First-principles data

Si (Fd-3m), interstitial Ar at the perfect screw dislocation, Burgers vector 1/2⟨110⟩, line along ⟨110⟩, core structure: glide set, reconstructed with a double period, one defect per 15.4 Å of line by r2SCAN (remark: this method missed its lab check; the core shifts or is rebuilt, so it depends on the defects' spacing) → Eb to the dislocation (q = 0, Eb > 0 attractive) 5.41 eV
SiC (carborundum) (F-43m, cubic), C-site N in the core of the 30° C-core Shockley partial, Burgers vector 1/6⟨112⟩, line along ⟨110⟩, glide plane (111), core structure: glide set, with its core atoms paired along the line, one defect per 12.3 Å of line by HSE06 on r2SCAN geometries (remark: the same calculation in r2SCAN missed its lab check in Si) → defect–dislocation interaction energy, attraction counted as positive, Fermi energy 0.53 eV above the valence band edge 0.40 eV, defect–dislocation interaction energy, attraction counted as positive, Fermi energy 2.23 eV above the valence band edge 2.40 eV